PtAl2 (space group Fm-3m, no. 225), free-standing [110] nanowire (d = 1.14 nm), 25 atoms per repeat, as Al16Pt9, 300 K, current along the wire by r²SCAN (remark: not checked against measurements) => ballistic conductance (Fermi level shifted by -0.2 eV) 7.47 G₀, ballistic conductance (Fermi level shifted by -0.1 eV) 8.85 G₀, ballistic conductance (Fermi level shifted by +0.1 eV) 5.65 G₀, ballistic conductance (Fermi level shifted by +0.2 eV) 7.00 G₀
shorted metal-ferroelectric-metal structure of Pca2_1 HfO2(001) with Ti-terminated TiN(111) as top and bottom electrodes, 8 cation planes thick, rock-salt TiN strained to fit the film, abrupt single-domain model, polarization counted from cubic fluorite, with 1 O added for each outermost cation at its top interface, polarized toward the top interface by PBEsol with a finer k-mesh on r²SCAN+rVV10 geometries (remark: the same calculation in HSE06 missed its lab check) => electron barrier (interface that the polarization points away from) 0.93 eV, electron barrier (interface that the polarization points toward) 0.73 eV, hole barrier (interface that the polarization points away from) 3.45 eV, hole barrier (interface that the polarization points toward) 3.65 eV
elementary step Al(dmap)(CH3)2* → Al(CH3)2* + dmap* on NiAl(100) (Al termination), dmap: 1-dimethylamino-2-propoxide by rev-vdW-DF2 (remark: this method missed its lab check) => activation barrier from the adsorbed reactant 0.42 eV, energy of the transition state relative to the gas-phase reactant -1.82 eV
zincblende BN, boron-site manganese (Mn_B), charge 0, spin 2, about D2d symmetry, nucleus: Mn with 4 N at 1.81 to 1.82 Å, part of the defect and with the most spin by HSE06 (remark: not checked against measurements; the ground state is unsure) => quadrupole coupling eQVzz/h of ⁵⁵Mn 12.4 MHz, field-gradient asymmetry η 0.00
non-crystalline In-Zn oxide of metal composition In:Zn = 2:1, O atom (bonded to 2 In and 1 Zn; 3.50 Å from the defect) at an O vacancy (charge +2; the missing O was bonded to 4 In; nearest metals In at 2.4 Å, In at 2.5 Å, In at 2.5 Å, In at 2.7 Å and Zn at 3.5 Å) by r²SCAN (remark: not checked against measurements; a learned potential made the glass; without the cell's charged background, about 0.2 eV higher per unit of positive charge; with the core hole its sign may differ) => initial-state O 1s binding-energy shift (relative to its element's mean in the defect-free film) -0.01 eV, initial-state O 1s binding-energy shift (relative to the same atom without the defect) -0.03 eV
monoclinic ZrO2 (space group P21/c), N on O's site next to N on O's site, in its lowest form at each charge by HSE06 (remark: the spin is unsure; the supercell may bias an open shell's anisotropy; not checked against measurements) => change in formation energy at a hydrostatic volume change of -1.5% (charge +2, Fermi level at the valence band top) 81 meV, change in formation energy at a hydrostatic volume change of +1.5% (charge +2, Fermi level at the valence band top) -95 meV, change in formation energy at -2% biaxial strain in the (001) plane (charge +2, Fermi level at the valence band top) -47 meV, change in formation energy at +2% biaxial strain in the (001) plane (charge +2, Fermi level at the valence band top) -120 meV, change in formation energy at -1% strain under uniaxial stress along [100] (charge +2, Fermi level at the valence band top) -9 meV, change in formation energy at +1% strain under uniaxial stress along [100] (charge +2, Fermi level at the valence band top) 7 meV
hexagonal La2O3, lanthanum-site tin (Sn_La), net spin 0 μB at charge +1 and 1 μB at charge 0, in a metastable form at charge +1 by HSE06 (remark: one charge is never the lowest (negative U); such values missed their lab check) => relaxation energy (charge +1, from the geometry of charge 0) 1.31 eV, Huang Rhys factor (charge +1, from the geometry of charge 0) 45, effective phonon energy (charge +1, along the +1/0 configuration coordinate) 25 meV, relaxation energy (charge 0, from the geometry of charge +1) 1.47 eV, Huang Rhys factor (charge 0, from the geometry of charge +1) 48, effective phonon energy (charge 0, along the +1/0 configuration coordinate) 27 meV
reaction cyclo[CH(SiCl3)CHCHCHCH]* → (Cp)* + SiCl3* on Si/Ti-terminated Ti5Si3(0001) by harmonic transition-state theory on rev-vdW-DF2 (remark: this method missed its lab check on barriers; the program warned about an electronic state; only an estimate, as no saddle converged; further bonds break past the saddle) => log10 of the forward rate constant in s⁻¹ (200 °C) 9.6, log10 of the forward rate constant in s⁻¹ (300 °C) 10.3, log10 of the forward rate constant in s⁻¹ (400 °C) 10.8, log10 of the backward rate constant in s⁻¹ (300 °C, per site at unit coverages) -11.9, log10 of the reaction probability per collision from the gas (300 °C) 0.0
AlN, nitrogen vacancy next to aluminum-site yttrium (V_N–Y_Al), charge +2, spin 1/2, about Cs symmetry, nucleus: Al with 4 N at 1.82 to 2.22 Å, 3.82 Å from the atom with the most spin by r²SCAN on HSE06 geometries => quadrupole coupling eQVzz/h of ²⁷Al 22.2 MHz, net spin on the atom (in its Voronoi cell) 0.046 electrons
Si vacancy near the SiO2/SiC (4H) interface on the polar faces, structure model 4, 6.4 Å into the 4H-SiC from interface 2, the C face, (000-1), of 4H-SiC against SiO2, at a site bonded to 4 C by HSE06 (remark: one site in one model; the defect moves or rebonds away from this site; a broken-symmetry spin state; this method missed its lab check) => effective correlation energy U (charge +1) 0.74 eV, effective correlation energy U (charge 0) 0.17 eV, effective correlation energy U (charge -1) 0.30 eV
GaEt3 adsorbed on bare monoclinic HfO2(001), coverage 0.95 per nm², intact by ωB97M-V//r²SCAN+rVV10 (remark: not checked against measurements; the surface is metastable, as it has a lower form) => adsorption energy (negative if bound) -1.95 eV
InAlP2 (space group P-4m2, no. 115), phosphorus-site boron (B_P) by DD-RSH-CAM (remark: this charge state isn't settled) => distance from the B atom to its nearest neighbour, P (charge +4) 1.93 Å, displacement of the B atom from the lattice site (charge +4) 2.89 Å, distance from the B atom to its nearest neighbour, Al (charge +1) 2.20 Å, displacement of the B atom from the lattice site (charge +1) 0.21 Å
zincblende SiGe (space group F-43m, no. 216), cobalt interstitial (Co_i), an ordered alloy, charge +1, spin 1, about Td symmetry, nucleus: Si with 4 Ge at 2.40 to 2.44 Å and 1 Co at 2.45 Å, 2.45 Å from the atom with the most spin, mean of 4 alike by DD-PBE0 on HSE06 geometries => net spin on the atom (in its Voronoi cell) 0.033 electrons
HfAl (space group Cmcm, no. 63), aluminum vacancy next to the nitrogen interstitial (V_Al–N_i), in a hole beside the vacant site by LAK + defect scattering theory (remark: not checked against measurements) => residual resistivity in the dilute limit (averaged over directions) 30.4 μΩ cm per at.%
the reaction Ta(NH2)Cp(CO)2* → TaCp(CO)2* + NH2* on N-terminated ε-TaN(10-11) by harmonic transition-state theory on r²SCAN+rVV10//rev-vdW-DF2 (remark: the same calculation in rev-vdW-DF2 missed its lab check on barriers; a pose with a barely broken bond is lower; further bonds break past the saddle) => log10 of the backward rate constant in s⁻¹ (300 °C, per site at unit coverages) 2.5
α-cristobalite SiO2(101) with 4.9 single silanols per nm², surface O atom (bonded to Si, and to Mn of the adsorbate; 0.3 Å below the adsorbate-free surface's top heavy atom) beside the adsorbed product of the step O-Mn(EtCp)* + H2S → O-Mn(SH)* + EtCpH (earlier: Mn(EtCp)2 binds at O-H and loses EtCp as EtCpH), coverage 0.61 per nm² by HSE06 ΔSCF on r²SCAN+rVV10 geometries (remark: its lab check passed, but had no case like this; the product may have lower forms) => core-level O 1s binding energy (from the vacuum level of the adsorbate-free surface, calibrated to one measured line) 535.93 eV, core-level O 1s binding-energy shift (relative to the substrate's own line) -2.02 eV